First-principles data

bare amorphous InGaZnO₄ substrate, Zn atom (bonded to 2 C, and to O and Zn of the surface) of intact adsorbed ZnEt2, coverage 0.86 per nm² by HSE06 ΔSCF on r2SCAN+rVV10 geometries (remark: not checked against measurements; one small patch, and a learned potential made the glass; at best metastable, as a reacted form is lower) => core-level Zn 2p3/2 binding-energy shift (relative to Zn bonded to 2 C in gaseous ZnEt2) -0.37 eV